Computed values

[rev-vdW-DF2] PdNi2Se2 in C2/m: density of electronic states g(E) within roughly 0.4 eV on either side of the Fermi level = 0.767 states/eV per atom
[DFT-r2SCAN] orthorhombic CsAgF3 in Cmmm, neutral F vacancy (site 1 of 2), simulation box of 30 atoms: density of electronic states g(E) within roughly 0.4 eV on either side of the Fermi level = 0.275 states/eV per atom